First-principles data

Compound; Space group; Method; Bulk modulus B [GPa]
Ga3Al2N2P3; #119; PET-MAD-S 1.6 (machine-learned potential); 111
CuIr3; #65; PET-MAD-S 1.6 (machine-learned potential); 242
cadmium aluminate (CdAl2O4); #111; DFT-PBEsol; 108
HfTi2SnC4; #156; DFT-PBEsol; 153
Mg2Pb3; #166; PET-OMat-S (machine-learned potential); 38
Sc2Zn3Ge; #166; DFT-PBEsol; 95
Fr2PI5; I4mm; DFT-PBEsol; 9
Sn3Pt2S8Se2; P3m1; PET-OMat-S+D3(BJ) (machine-learned potential); 43
W5Ru3; #115; PET-MAD-S 1.6 (machine-learned potential); 293
RhNiSi4; #166; PET-OMat-S (machine-learned potential); 153
Ti3Pt3Sn2Si; P3m1; PET-OMat-S (machine-learned potential); 144
Sc4GaC2Sb; #187; MACE-MPA-0 (machine-learned potential); 84